DFT results

Cr6IrRh in Pm-3 by RPA@r2SCAN -> energy of mixing ΔE<sub>mix</sub> (reference states: Cr<sub>3</sub>Ir and Cr<sub>3</sub>Rh, both in space group Pm-3n) 1.332 meV per atom